DFT results

crystal, space group, case, functional, remark, result
GeSe in the amorphous state, -, "reaction Ge-Ge + CH3OH → Ge-OCH3 + H-Ge of one molecule with one Ge-Ge bond, on average for 3 bonds taken as representative", rev-vdW-DF2 on r2SCAN+rVV10 geometries, "barely checked against measurements; a learned potential made the glass; probably about 0.2 eV too low, to judge by coupled cluster on molecules; many such bonds gave no path; at some sites the attacked bond doesn't fully break", Ea (from the molecule's lowest state next to the bond) 2.00 eV
SiO2 on 4H-SiC(11-20), -, Si atom (bonded to 3 O at 1.61 to 1.63 Å and 1 Si at 2.49 Å; 1.4 Å from the defect's centre; 4.6 Å into the amorphous SiO2 from the interface) at an O vacancy (charge 0; 3.9 Å into the amorphous SiO2 from the interface) in a stack, PBEsol ΔSCF on HSE06 geometries, atoms' shifts narrowly missed their lab check; one small model of the interface; the frozen core made Si's shifts 12% too large in test molecules, "ΔBE (Si 2p, same atom, with defect minus without) -0.50 eV; Si 2p initial-state shift referenced to the same atom without the defect 0.04 eV; Si 2p ΔBE, final-state part (with defect minus without, same atom) -0.54 eV"
clean W(100) surface, -, "one impact of a neutral 25 eV He atom, target at 0 K, bombarded at normal incidence, line of incidence 1.86 and 1.99 Å from two W atoms in the top surface plane, depth zero at the highest host atom, negative on the vacuum side", r2SCAN molecular dynamics, "one trajectory, not a mean", total kinetic energy of the slab atoms after 0.4 fs 0.00 eV; total kinetic energy of the slab atoms after 2.3 fs 0.00 eV; total kinetic energy of the slab atoms after 4.1 fs 0.00 eV; total kinetic energy of the slab atoms after 6 fs 0.00 eV; total kinetic energy of the slab atoms after 8 fs 0.00 eV; total kinetic energy of the slab atoms after 10 fs 0.01 eV
a shorted capacitor of polar (Pca21) ZrO2 (001) between Mo(110) electrodes, -, "8 cation planes thick, bcc Mo strained to fit the film, abrupt single-domain model, polarization counted from cubic fluorite, with 1/2 O added for each outermost cation at its top interface, polarized away from the top interface", RPBE on r2SCAN+rVV10 geometries, not checked against measurements, n-type Schottky barrier shift at the top interface with respect to the stoichiometric case -0.14 eV
HZO (HfZrO4), "Pc, no. 7", "complex of a W atom occupying a Hf lattice site and a F atom occupying an O lattice site, polar orthorhombic phase, Hf and Zr in alternate (001) planes, charge +1, spin 1, on the O site with 2 Hf and 1 Zr at a mean 2.11 Å, about C1 symmetry, nucleus: O with 1 W at 2.07 Å, 2 Zr at 2.15 to 2.28 Å and 1 Hf at 2.23 Å, 2.07 Å from the atom with the most spin", DD-PBE0 on HSE06 geometries, -, ¹⁷O isotropic hyperfine coupling constant 1.15 MHz; electron–nuclear dipolar coupling constant T for ¹⁷O (A∥ = A_iso + 2T) 2.13 MHz; Voronoi spin population of the atom 0.066 electrons
(0001)-oriented beta-Si3N4 with surface concentrations of 6.0 NH2/nm2 and 6.0 NH/nm2, -, "reaction N-Zr(NMe2)3* + NH3 + NH3 → N-Zr(NH2)(NMe2)2* + HNMe2 + NH3 (co-reactant's ligand exchange; following N-H* + Zr(NMe2)4 → N-Zr(NMe2)3* + HNMe2; the grafted Zr is bonded to one NH and one NH2 of the surface), calculated in a cell of 1.50 square nanometers", transition-state theory on r2SCAN+rVV10, this method missed its lab check on barriers; the products lie above the transition state, lg(k/s⁻¹) for passage over the barrier from the adsorbed state at 100 °C 1.3; lg(k/s⁻¹) for passage over the barrier from the adsorbed state at 200 °C 3.4; lg(k/s⁻¹) for passage over the barrier from the adsorbed state at 300 °C 4.7; lg(k/s⁻¹) for passage over the barrier from the adsorbed state at 400 °C 5.7
aqueous cleavage of the Si-O bond of Si(OH)3-OGe(OH)3 (a cluster model of SiGe's oxide) by HF2⁻ with NH4⁺, -, "microsolvated by 3 additional H2O, c(preassociated etchant) = 1 mol/L, associative path", PBE0-D3(BJ)/SMD//B3LYP-D4, this method missed its lab check, largest free energy barrier at 25 °C measured from the reactants or any preceding minimum 48.1 kJ mol⁻¹; common logarithm of the transition-state theory (TST) rate per bond per second with 1 molar pre-associated etchant at 25 °C 4.4
α-cristobalite SiO2(101) surface with 4.9 single silanol groups per nm², -, "band of the Si-O stretch of OH bonded to Si (mixed with the motion of the slab's own bonds; the lower in wavenumber of 2 such; 2 modes per cell) at the reacting site after the step O-H* + SiMe3(NC4H8) → O-SiMe2(NC4H8)* + CH4, cell covering 1.6 square nanometres", rev-vdW-DF2, such values missed their lab check in r2SCAN+rVV10; the product may have lower forms, ω_harm (intensity-weighted mean) 884 1/cm
clean Ta(110) surface, -, "C atom (in C2H6N; bonded to 3 H and N; one of 2 alike) of the adsorbed product of the step Hf(NMe2)4 → Hf(NMe2)3* + NMe2*, 0.81 nm⁻² coverage", RPBE ΔSCF on r2SCAN+rVV10 geometries, "its lab check passed, but had no case like this; the product may have lower forms", "EB(C 1s) (EF = 0, calibrated to one experimental line) 285.42 eV"
Ga2O3 in the amorphous state, -, "Ga atom (bonded to 5 O; 3.66 Å from the defect) at an O vacancy (charge +2; the missing O was bonded to 3 Ga; nearest metals Ga at 1.6 Å, Ga at 2.1 Å, Ga at 2.2 Å, Ga at 3.1 Å and Ga at 3.3 Å)", LAK on r2SCAN geometries, such values missed their lab check; a learned potential made the glass; includes a lasting rearrangement of the glass, gallium-71 quadrupolar coupling C_Q 5.4 MHz
InAl7N8, Cm, "Nb on Al's site, an ordered alloy, on the 4b site with 4 N neighbours at a mean 1.90 Å", r2SCAN, -, "shortest Nb–N separation, defect charge +1 1.99 Å; Nb displacement from the ideal lattice site, charge state +1 0.13 Å; shortest Nb–N separation, defect charge 0 2.08 Å; Nb displacement from the ideal lattice site, charge state 0 0.25 Å"
SiO2/Si0.75Ge0.25(110) interface with the Si0.75Ge0.25 strained to Si, -, "Si dangling bond (backed by three Si, a centre of the Pb family) near the interface, 0.7 Å into the Si0.75Ge0.25 from interface 2, total charge -1, reaction: Si-H + H in a bond of the channel → bare Si + H2", HISS, one path at one site in one model; the bonds that change differ from those named; the same calculation in HSE06 missed its lab check, reaction energy ΔEr (EFS − EIS) -0.19 eV
single interstitial Ni atom in a-TiSi2O6, -, "charge state +2, averaged over the lowest-energy site in each cell", r2SCAN, a learned potential made the glass, QTAIM charge of Ni 1.33 e; N↑ − N↓ 2 Bohr magnetons
Ti monomer at a close-packed step on V(110), -, -, transition-state theory on RPBE with PBEsol's prefactor, "the same calculation in r2SCAN+rVV10 missed its lab check on barriers; only a scale, as the barrier is under 3 kT", "intralayer hop rate per path on the terrace, 100 °C 2.4e+11 s⁻¹; intralayer hop rate per path on the terrace, 250 °C 5.2e+11 s⁻¹; intralayer hop rate per path on the terrace, 400 °C 8e+11 s⁻¹"
*CH2N → *HCN + *H on the Si/Ti-terminated Ti5Si3(0001) facet, -, -, RPBE//rev-vdW-DF2, not checked against measurements; the program warned about an electronic state, "surface reaction energy ΔE, each adsorbate in its own cell -1.45 eV"
aqueous [WOF3(OH)2]²⁻, -, "octahedral, doublet", ωB97M-V/SMD//B3LYP-D4 with no outer waters, -, E_HOMO -7.032 eV; ε_LUMO (orbital may be diffuse) 1.032 eV; continuum solvation free energy ΔG_solv -903.3 kJ mol⁻¹; magnitude of the dipole moment with the center of mass as origin 5.94 D